Calculated properties

compound	symmetry	case	functional	result	observed
monoclinic HfPdSe4	P2/m	+1.5% biaxial strain in the (100) plane	rev-vdW-DF2	lattice parameter a 5.778 angstrom; b lattice parameter 3.809 angstrom; lattice parameter c 6.260 angstrom; density 7.243 g/cm³; average nearest-neighbor distance 2.595 angstrom; minimum first-shell coordination distance d_min of Pd 2.558 angstrom	-
perovskite MgGeO3	Pnma	-1.5% uniaxial strain along [001]	PBEsol	lattice parameter a 5.160 angstrom; b lattice parameter 7.280 angstrom; lattice parameter c 4.888 angstrom; density 5.242 g/cm³; average nearest-neighbor distance 1.923 angstrom; minimum first-shell coordination distance d_min of Ge 1.885 angstrom	unstrained MgGeO3 (ilmenite, R-3): density = 4.97 g/cm³